Computed values

Q: What does ωB97M-V//ωB97X-D3(BJ) give for SiHFI2⁻(g) → SiFI2(g) + H⁻(g) (remark: not checked against measurements)?
A: The energy change on dissociation at 0 K is 4.12 eV.

Q: What does HSE06 on r²SCAN geometries give for Sn-doped 4H-SiC (P6₃mc, 1.0×10²¹ cm⁻³, 2.08% of C sites substituted) (periodic array of neutral dopants, site beside 4 Si (hexagonal), at the undoped r2SCAN lattice, site symmetry 3m, no spin-orbit coupling) (remark: not checked against measurements; another form is close in energy, and other methods may prefer it; the valence band edge is ill-defined)?
A: The calculated average in-gap impurity band energy relative to the VBM is 0.66 eV, the calculated minimum energy E_min of the impurity-derived gap states (vs. VBM) is 0.52 eV, the calculated upper edge of the in-gap impurity band relative to the VBM is 0.81 eV, the proportion of in-gap impurity band states occupied by electrons is 100 %, the degree of localisation on Sn of the impurity band in the gap is 33 % and the weight on the first coordination shell of Sn of the impurity band (IB) within the bandgap is 20 %.

Q: What does HSE give for a single Nb-for-W substitution in a freestanding 2H-WS2 monolayer strained in plane to εxx = εyy = +2%?
A: The q at EF = E_VBM + Eg/2 is -1 e, the q_max (stable charge states) is 0.00 e and the minimum stable defect charge q_min is -1 e.

Q: What does ωB97M-V//ωB97X-D3(BJ) give for the protolytic elimination of HCl from NiCl2 + CH3OH to form Ni(CH3O)Cl in the gas phase (remark: this method missed its lab check on transition metals' reaction enthalpies)?
A: The enthalpy of reaction at 298 K is 56.5 kJ/mol, the ΔG_rxn (100 °C, 1 bar) is 52.5 kJ/mol, the ΔG_rxn (200 °C, 1 bar) is 51.7 kJ/mol, the ΔG_rxn (300 °C, 1 bar) is 50.7 kJ/mol and the ΔG_rxn (400 °C, 1 bar) is 49.8 kJ/mol.

Q: What does rev-vdW-DF2//r²SCAN+rVV10 give for the etch step (*N)2ZrF2 + H2O(g) → (*N)ZrF2(OH) + *NH (H2O breaking the Zr-N back bond; once the site has reacted with 1 HF; Zr in place of the reacting Si atom; the site also has a dative bond to *NH; the site also has a dative bond to *NH2) on β-Si3N4(0001) surface with 6.0 NH2 groups and 6.0 NH groups per nm² (1.50 nm² cell) (remark: r2SCAN+rVV10 missed its lab check on barriers)?
A: The barrier height ΔE‡ above the adsorbed pre-reaction complex is 1.33 eV, the ETS (relative to separated reactants) is 0.74 eV and the reverse activation energy is 1.37 eV.

Task: estimate the ωB97M-V/C-PCM//B3LYP-D4 result for the aqueous cleavage of the Si-Si bond of SiH-Si at a corner of a ten-atom cage cut from silicon and capped with H, as on a (111) face (a cluster model of silicon) by HF (3 further explicit waters, etchant at 1 mol/L, associative path) (remark: this method missed its lab check; a structure keeps a stray imaginary mode).
Answer: free energy of the adduct intermediate relative to the isolated reactants at 25 °C 100.9 kJ/mol

Task: estimate the rev-vdW-DF2 result for CHC adsorbed on Al/Sc-terminated Al3Sc(111) precovered with 13.8 N per nm² (1.16 nm² cell) (remark: this method missed its lab check on clean surfaces; the surface itself rearranges; the layer rearranges into a lower form than its reference; the layer is metastable).
Answer: reaction energy of formation from gaseous CH4 and gaseous H2 3.05 eV and shift in adsorption energy vs. the clean surface (positive if weaker) 0.09 eV

Q: What does rev-vdW-DF2 give for the reaction Ni(cyclo[CCHCHCHCH])(CH2CHCH2)* → Ni(CH2CHCH2)* + cyclo[CCHCHCHCH]* on Al/Ni-terminated NiAl(110) (remark: this method missed its lab check)?
A: The transition-state energy relative to the adsorbed reactant is 0.72 eV.

Task: estimate the transition-state theory on RPBE//r²SCAN+rVV10 result for the etch step (*Ge)2(*SiH)GeH + H2O(g) → (*Ge)2(*SiH)Ge(OH) + H2(g) (H2O replacing H) on Si0.5Ge0.5(100)-(2×1), with one H on each dimer atom (1.22 nm² cell) (remark: r2SCAN+rVV10 missed its lab check on barriers; one random arrangement of the alloy).
Answer: log10 of the rate per empty site in s⁻¹ for gas-phase reactant at 1 Torr crossing the barrier at 25 °C -25.7, log10 of the rate per empty site in s⁻¹ for gas-phase reactant at 1 Torr crossing the barrier at 250 °C -13.6 and log10 of the rate per empty site in s⁻¹ for gas-phase reactant at 1 Torr crossing the barrier at 600 °C -7.1

Task: estimate the LAK on r²SCAN geometries result for ZnO (hexagonal, P63mc) with 6.25% Ti occupancy on the Zn site (2.6×10²¹ cm⁻³) (periodic array of neutral dopants, at the undoped r2SCAN lattice, no spin-orbit coupling) (remark: not checked against measurements; dopant states pin the Fermi level, so the carrier count is an estimate).
Answer: mag. moment/dopant 0.95 μ_B, local spin moment m_Ti 0.85 μ_B and local magnetic moment on the neighbors of Ti -0.02 μ_B

Q: What does HSE06 on r²SCAN geometries give for an H atom (neighbours In at 1.86 Å (which has 5 O), In at 2.16 Å (6 O), In at 2.45 Å (6 O); nearest O at 2.40 and 2.44 Å) at interstitial H (charge -1; as H on metal; nearest metals In at 1.9 Å, In at 2.2 Å, In at 2.5 Å, In at 2.6 Å and Zn at 3.2 Å) in amorphous phase of In-Ga-Zn-O with 4:1:1 cation stoichiometry (remark: such values missed their lab check, which had only other elements; a learned potential made the glass; usually not the lowest form at this charge; includes a lasting rearrangement of the glass)?
A: The electric quadrupole coupling constant C_Q of the ²H nucleus is 0.038 MHz and the electric-field-gradient (EFG) asymmetry η is 0.48.

Q: What does PBE0-D3(BJ) give for the gas-phase reaction SnH3(iBu) → SnH4 + Me2C=CH2?
A: The imaginary frequency of the transition state (absolute value) is 999 cm-1, the TS C-H bond distance (cleaving bond) is 1.843 Å, the TS Sn-C bond distance (cleaving bond) is 2.399 Å and the d(Sn-H) of the forming bond in the transition state is 1.929 Å.

Q: What does rev-vdW-DF2 on r²SCAN+rVV10 geometries give for one He atom in amorphous silicon oxycarbide with 9% C and no H (modelled as Si42C10O64) (remark: not checked against measurements; the glass is a bond-switching model)?
A: The energy of solution at the energetically preferred site (w.r.t. the free gas, negative means bound, median of 5 model cells) is -0.05 eV.

Task: estimate the r²SCAN+rVV10//rev-vdW-DF2 result for the dissociation of Ru(TMM)(CO)2* into Ru(CO)2* and TMM* on Ru(0001) (tmm: trimethylenemethane) (remark: this method puts whole depositions too far uphill).
Answer: energy of reaction with all species adsorbed separately -0.56 eV

Task: estimate the r²SCAN+rVV10 result for orthorhombic antipolar ZrO2 (space group No. 61, Pbca) containing samarium on 12.5% of its cation sites and charge-balancing oxygen vacancies on 3.12% of its O sites (stress-free, one quasi-random Zr28Sm4O62 cell) (remark: not checked against measurements).
Answer: shortest axis of the pseudocubic unit cell 5.113 Å, intermediate pseudocubic lattice parameter 5.162 Å and length of the longest pseudocubic cell edge 5.252 Å

Q: What does harmonic transition-state theory on optB88-vdW//rev-vdW-DF2 give for the reaction Zr(N(CH3)2)2* + H* → Zr(N(CH3)2)* + HN(CH3)2* on Si-terminated ZrSi2(021) (axes c < a < b) (remark: the same calculation in rev-vdW-DF2 missed its lab check on barriers; the saddle is only one stage's, and another may be higher; DFT didn't follow the whole path)?
A: The log10 of the forward rate coefficient in s⁻¹ per surface site at 200 °C, for unit coverages of the reactants is 1.5, the log10 of the forward rate coefficient in s⁻¹ per surface site at 300 °C, for unit coverages of the reactants is 3.6, the log10 of the forward rate coefficient in s⁻¹ per surface site at 400 °C, for unit coverages of the reactants is 5.1 and the log10 of the site-normalized backward rate constant in s⁻¹ at unit coverages, 300 °C is 9.1.

Q: What does r²SCAN+rVV10 give for EtCOOH adsorbed on bare cubic TaN(100), distorted (coverage 0.65 per nm², intact) (remark: the thin slab distorts; the surface is metastable, as it has a lower form; at best metastable, as a reacted form is lower in r2SCAN+rVV10)?
A: The d_min(O_ads-Ta_surf) is 2.08 Å, the d_min(C_ads-N_surf) is 1.48 Å, the largest Δd(C-O) on adsorption is 0.189 Å and the largest Δd(C-H) on adsorption is 0.014 Å.

Task: estimate the LAK on r²SCAN geometries result for a Zn atom (bonded to 5 O; 3.73 Å from the defect) at an O vacancy (charge +2; the missing O was bonded to 2 Ga and 1 Zn; nearest metals Zn at 2.0 Å, Ga at 2.2 Å, Ga at 2.3 Å, Ga at 2.5 Å and Ga at 3.3 Å) in amorphous phase of In-Ga-Zn-O with 2:1:1 cation stoichiometry (remark: such values missed their lab check; a learned potential made the glass).
Answer: C_Q(⁶⁷Zn) -21.8 MHz

Task: estimate the HSE result for O interstitial in amorphous In-Zn-O (In:Zn = 5:1) (at a site where it rests at charge 0 as a peroxide ion, with O bonded to In at 2.11 Å, In at 2.17 Å, and O bonded to In at 2.12 Å, In at 2.16 Å, Fermi level at the conduction band minimum, against ½O2) (remark: a learned potential made the glass; not checked against measurements, and a related check on crystals missed; one site in one model).
Answer: E_form, charge state 0 0.78 eV

Q: What does rev-vdW-DF2 give for dissociation of adsorbed SiFI2 into adsorbed SiFI and an adsorbed I atom on Si-terminated IrSi(011) (axes b < a < c) (remark: this method missed its lab check; the saddle has no imaginary mode on a rigid slab)?
A: The transition-state energy relative to the adsorbed reactant is 0.10 eV.

Task: estimate the r²SCAN-D4//ωB97X-D3(BJ) result for the gas-phase dissociative ionization e⁻ + ZrCl2(NEt2) → ZrCl2 + NEt2⁺ (rearranged) + 2 e⁻ (remark: not checked against measurements).
Answer: thermodynamic threshold energy at 0 K 9.20 eV

Task: estimate the LDA result for layered hexagonal (held flat) Al0.83Sc0.17N with Ga on 33.3% of the cation sites (stress-free, one quasi-random Al24Ga16Sc8N48 cell) (remark: the same calculation in HSE06 missed its lab check).
Answer: calculated band gap (counting any defect levels) 2.26 eV

Q: What does r²SCAN give for an O atom (bonded to 1 In and 2 Ga; 3.16 Å from the defect) at an O vacancy (charge 0; the missing O was bonded to 2 Ga and 2 Zn; nearest metals Ga at 1.5 Å, Zn at 1.8 Å, Zn at 1.9 Å, Ga at 2.4 Å and Zn at 3.5 Å) in amorphous InGaZnO4 generated with a cooling rate of 3 K/ps (remark: not checked against measurements; a learned potential made the glass; with the core hole its sign may differ)?
A: The initial-state O 1s core-level binding energy shift relative to the O average in the defect-free film is -0.57 eV and the ΔEB(O 1s, initial state) with respect to the same site in the defect-free cell is -0.24 eV.

Task: estimate the DD-RSH-CAM result for Zn on Si's site in HfSiO4 (I41/amd).
Answer: free-to-bound emission linewidth at 300 K (electron capture in charge state -1) 0.76 eV

Q: What does rev-vdW-DF2//r²SCAN+rVV10 give for the reaction O-H* + SiMe3(NMe2) → O-SiMe3* + HNMe2 (first ligand exchange) on hydroxylated monoclinic HfO2(-111), with 2.3 terminal OH, 2.3 bridging OH and 2.3 H2O per nm² (1.31 nm² cell) (remark: r2SCAN+rVV10 missed its lab check on barriers; a higher saddle may lie on the way; a lower path may exist)?
A: The intrinsic activation energy (adsorbed state to transition state) is 0.53 eV and the energy of the transition state with respect to the infinitely separated reactants is -0.17 eV.

Task: estimate the r²SCAN result for a Si vacancy with added H near the interface of SiO2 on the polar faces of 4H-SiC (3.2 Å into the 4H-SiC from interface 1, the Si face, (0001), of 4H-SiC against SiO2) (remark: one site in one model; a metastable level in HSE06; a broken-symmetry spin state; the same calculation in HSE06 missed its lab check).
Answer: position of the 0/-1 charge transition level relative to the valence-band maximum of 4H-SiC 0.97 eV

Task: estimate the HSE result for V_Ti-mediated Si_Ti diffusion in anatase titanium(IV) oxide (I41/amd) (path: the lowest for long-range travel along one line, charge -4) (remark: a rival form or path lies close; not checked against measurements).
Answer: lowest principal component of the activation elastic dipole tensor, transition state minus the orientation average of the ground state (positive if the crystal expands) -4.1 eV, ΔP2 (ΔP1 ≤ ΔP2 ≤ ΔP3), principal values of the saddle-point elastic dipole minus the orientation-averaged ground-state dipole, positive = expansive -3.9 eV and largest principal value of the saddle-point elastic dipole tensor relative to the orientationally averaged ground-state dipole tensor (positive for lattice expansion) 11.6 eV

Task: estimate the LAK on r²SCAN geometries result for a Zn atom (neighbours O at 1.80, 1.87 and 2.01 Å; nearest metal In at 2.81 Å; 2.45 Å from the defect) at an O vacancy (charge +2; the missing O was bonded to 3 In and 1 Zn; nearest metals In at 2.1 Å, In at 2.2 Å, Zn at 2.4 Å, In at 2.8 Å and Zn at 3.5 Å) in amorphous In-Ga-Zn oxide (In:Ga:Zn = 1:1:2) (remark: such values missed their lab check; a learned potential made the glass; includes a lasting rearrangement of the glass).
Answer: C_Q(⁶⁷Zn) 50.1 MHz and electric-field-gradient (EFG) asymmetry η 0.73

Task: estimate the r²SCAN result for an O atom (bonded to 2 Ga and 1 Zn; to 1 In, 2 Ga and 1 Zn without the defect; 3.05 Å from the defect) at interstitial H (charge -1; as a hydroxyl; nearest metals Ga at 2.6 Å, In at 2.7 Å, In at 2.8 Å, In at 2.9 Å and Zn at 2.9 Å) in amorphous In-Ga-Zn oxide (In:Ga:Zn = 1:4:1) (remark: such values missed their lab check; a learned potential made the glass; metals trap two of the electrons, and in HSE06 such forms are almost never as stable as charge +1; includes a lasting rearrangement of the glass).
Answer: ¹⁷O C_Q 4.22 MHz and electric-field-gradient (EFG) asymmetry η 0.25

Q: What does harmonic transition-state theory on rev-vdW-DF2 give for the reaction Ir(MeCp)(cod)* → Ir(cyclo[CCH2CH2CHCHCH2CH2CH])(MeCp)* + H* on Ir(111) precovered with 1.2 (MeCp) per nm² (1.61 nm² cell, cod: 1,5-cyclooctadiene) (remark: this method missed its lab check on clean surfaces' barriers; the barrier may be too high, as the path starts above the reactants' lowest state; any barrier to entering the layer is left out; may be too fast, as any rise to the separated fragments isn't counted)?
A: The log10 of the probability of reaction per impinging gas molecule at 300 °C, provided the layer does not block it is -1.4.

Task: estimate the r²SCAN result for an O atom (bonded to 4 In; 2.69 Å from the defect) at an O vacancy holding one H (charge +1; as H on metal; the missing O was bonded to 4 In; nearest metals In at 2.1 Å, In at 2.2 Å, In at 2.3 Å, In at 2.6 Å and In at 3.5 Å) in amorphous In-Ga-Zn oxide (In:Ga:Zn = 10:1:1) (remark: not checked against measurements; a learned potential made the glass; without the cell's charged background, about 0.2 eV higher per unit of positive charge; with the core hole its sign may differ).
Answer: initial-state O 1s core-level binding energy shift relative to the O average in the defect-free film 0.51 eV and ΔEB(O 1s, initial state) with respect to the same site in the defect-free cell -0.01 eV

Task: estimate the transition-state theory on HSE06-D3(BJ)//r²SCAN+rVV10 result for the reaction [C2H3O2]* + WCl5 → Cl* + [C2H3O2]WCl4 at a full inhibitor layer of acetic acid (bound by AcOH + OH* → C2H3O2* + H2O; 3.4 per nm²) on amorphous SiO2 surface with an OH density of 4.1 nm⁻² (1.45 nm² cell, gas at 10 Pa) (remark: not checked against measurements; one patch of a glass that a learned potential made; the slab has a lower form; with estimated vibrations).
Answer: Arrhenius activation energy for product desorption into the gas phase at 400 °C 0.85 eV and log10[k_des(product) (s⁻¹)] at 400 °C 11.7